DFT results

Compound; Space group; System; Functional; Result
Hg₃BeS₄; P4̄3m; -; r2SCAN; hole effective mass (harmonic mean over directions) 0.883 m₀
SnBrI; Pnma; biaxial ε_∥ = +1.5%, (001) plane; r2SCAN+rVV10; "unit-cell parameter a 8.995 Å; unit-cell edge length b 4.433 Å; unit-cell edge length c 10.47 Å; mass density 5.177 g cm⁻³; average nearest-neighbor distance ⟨d_NN⟩ 2.866 Å; minimum distance from I to its nearest neighbors 3.072 Å"